Simulation summary

According to DD-RSH-CAM, the ruthenium interstitial (Ruᵢ) in rhombohedral YOF in R-3m (remark: a lower state may be missing; less sure for a partly filled d or f shell; the host's gap may be too wide; this method missed its lab check) has a transition level above valence band (0/-2) of 7.23 eV and a transition level below conduction band (0/-2) of 1.29 eV. According to DD-RSH-CAM, a hydrogen substitutional on silicon (H_Si) in B20 RuSi (remark: an unsure finite-size correction; spin-orbit coupling matters here, and is left out; a charge may not be stable; a less sure level; this method missed its lab check) has a transition level above valence band (-2/-3) of 0.18 eV and a transition level below conduction band (-2/-3) of 0.28 eV. According to dielectric-dependent range-separated hybrid r2SCAN, an adatom of Au on free-standing monolayer 2H-MoTe2 (remark: such values missed their lab check) has a transition level above valence band (+1/0) of 0.44 eV, a transition level below conduction band (+1/0) of 1.47 eV, a transition level relative to the vacuum level (+1/0) of -4.96 eV, a transition level above valence band (0/-1) of 1.40 eV, a transition level below conduction band (0/-1) of 0.50 eV and a transition level relative to the vacuum level (0/-1) of -4.00 eV. According to r2SCAN with HSE06 band edges, Mg on Ge's site in α-quartz GeO2 in P3121 (remark: an unsure finite-size correction; the carriers may be the host's own; a charge may not be stable; the host's gap may be too narrow; the carriers probably lie mostly on the host's atoms) has a transition level above valence band (+4/+3) of 0.66 eV and a transition level below conduction band (+4/+3) of 4.82 eV.